{"compound": "amorphous In-Zn oxide (In:Zn = 2:1)", "system": "In atom (bonded to 6 O at 2.12 to 2.30 Å) (the higher in coupling of 2 such), defect-free, quenched sample 8", "method": "r2SCAN with semicore states", "remark": "such values missed their lab check, which had only other elements; a learned potential made the glass", "¹¹⁵In nuclear quadrupole coupling constant (C_Q) [MHz]": 206}
{"compound": "amorphous In-Ga-Zn oxide (In:Ga:Zn = 3:1:1)", "system": "In atom (bonded to 5 O at 2.04 to 2.29 Å), defect-free, quenched sample 8", "method": "LAK on r2SCAN geometries", "remark": "such values missed their lab check, which had only other elements; a learned potential made the glass", "¹¹⁵In nuclear quadrupole coupling constant (C_Q) [MHz]": -192}
{"compound": "amorphous indium gallium zinc oxide with an atomic ratio of In:Ga:Zn = 1:1:4", "system": "In atom (bonded to 5 O; 3.80 Å from the defect) at an O vacancy with one H 4.2 Å away (charge -1; as H on metal; the missing O was bonded to 1 In and 3 Zn; the metals nearest to the vacant site are Ga at 1.5 Å, In at 1.8 Å, Zn at 2.5 Å, Zn at 2.6 Å and Zn at 3.3 Å)", "method": "LAK on r2SCAN geometries", "remark": "such values missed their lab check, which had only other elements; a learned potential made the glass; metals trap two of the electrons, and in HSE06 such forms are almost never as stable as charge +1", "¹¹⁵In nuclear quadrupole coupling constant (C_Q) [MHz]": -50}
{"compound": "amorphous In-Ga-Zn oxide (In:Ga:Zn = 10:1:1)", "system": "In atom (bonded to 6 O at 2.11 to 2.41 Å), defect-free, quenched sample 6", "method": "LAK on r2SCAN geometries", "remark": "such values missed their lab check, which had only other elements; a learned potential made the glass", "¹¹⁵In nuclear quadrupole coupling constant (C_Q) [MHz]": 333}
{"compound": "amorphous indium gallium zinc oxide with an atomic ratio of In:Ga:Zn = 1:4:1", "system": "In atom (bonded to 5 O at 2.04 to 2.44 Å), defect-free, quenched sample 6", "method": "r2SCAN with semicore states", "remark": "such values missed their lab check, which had only other elements; a learned potential made the glass", "¹¹⁵In nuclear quadrupole coupling constant (C_Q) [MHz]": -302}
{"compound": "indium zinc oxide (amorphous, 1 In per 2 Zn)", "system": "In atom (bonded to 6 O at 2.06 to 2.22 Å), defect-free, quenched sample 5", "method": "r2SCAN with semicore states", "remark": "such values missed their lab check, which had only other elements; a learned potential made the glass", "¹¹⁵In nuclear quadrupole coupling constant (C_Q) [MHz]": -170}
{"compound": "indium gallium oxide (amorphous, 2 In per 1 Ga)", "system": "In atom (bonded to 5 O; 3.91 Å from the defect) at an O vacancy with one H 4.4 Å away (charge +1; as H on metal; the missing O was bonded to 1 In and 2 Ga; the metals nearest to the vacant site are Ga at 2.1 Å, Ga at 2.5 Å, In at 2.7 Å, In at 3.1 Å and Ga at 3.2 Å)", "method": "LAK on r2SCAN geometries", "remark": "such values missed their lab check, which had only other elements; a learned potential made the glass", "¹¹⁵In nuclear quadrupole coupling constant (C_Q) [MHz]": 210}
{"compound": "amorphous indium gallium zinc oxide with an atomic ratio of In:Ga:Zn = 2:1:2", "system": "In atom (bonded to 5 O at 2.09 to 2.23 Å), defect-free, quenched sample 6", "method": "LAK on r2SCAN geometries", "remark": "such values missed their lab check, which had only other elements; a learned potential made the glass", "¹¹⁵In nuclear quadrupole coupling constant (C_Q) [MHz]": 79}
{"compound": "am-In₂O₃", "system": "In atom (with a share of the trapped electrons; neighbours O at 2.13, 2.13, 2.21 and 2.27 Å; nearest metal In at 2.92 Å; 5.44 Å from the defect) at interstitial H (charge -1; as a hydroxyl; nearest metals In at 2.6 Å, In at 2.7 Å, In at 2.7 Å, In at 2.7 Å and In at 2.9 Å)", "method": "r²SCAN", "remark": "such values missed their lab check, which had only other elements; a learned potential made the glass; it may ionize in a larger cell; metals trap two of the electrons, and in HSE06 such forms are almost never as stable as charge +1", "¹¹⁵In nuclear quadrupole coupling constant (C_Q) [MHz]": -154, "EFG tensor asymmetry": 0.57}
{"compound": "amorphous In-Ga-Zn oxide (In:Ga:Zn = 2:1:3)", "system": "In atom (bonded to 5 O and 1 H; to 6 O without the defect; 2.04 Å from the defect) at an O vacancy holding one H (charge +1; as H on metal; the missing O was bonded to 4 In; nearest metals In at 2.1 Å, In at 2.2 Å, In at 2.4 Å, In at 2.7 Å and Zn at 3.0 Å)", "method": "LAK on r2SCAN geometries", "remark": "such values missed their lab check, which had only other elements; a learned potential made the glass", "¹¹⁵In nuclear quadrupole coupling constant (C_Q) [MHz]": -231}
{"compound": "amorphous indium gallium zinc oxide with an atomic ratio of In:Ga:Zn = 4:1:1", "system": "In atom (bonded to 5 O; 3.15 Å from the defect) at an O vacancy holding one H (charge +1; as H on metal; the missing O was bonded to 3 In; nearest metals In at 2.1 Å, In at 2.3 Å, In at 2.5 Å, In at 3.1 Å and In at 3.2 Å)", "method": "LAK on r2SCAN geometries", "remark": "such values missed their lab check, which had only other elements; a learned potential made the glass; the sign means little, as η is near 1", "¹¹⁵In nuclear quadrupole coupling constant (C_Q) [MHz]": -277}
{"compound": "amorphous indium gallium zinc oxide with an atomic ratio of In:Ga:Zn = 1:1:2", "system": "In atom (bonded to 6 O; 2.82 Å from the defect) at interstitial H (charge +1; as a hydroxyl; nearest metals In at 2.7 Å, In at 2.8 Å, Zn at 2.9 Å, Zn at 2.9 Å and Ga at 3.1 Å)", "method": "HSE06 on r2SCAN geometries", "remark": "such values missed their lab check, which had only other elements; a learned potential made the glass", "¹¹⁵In nuclear quadrupole coupling constant (C_Q) [MHz]": 234}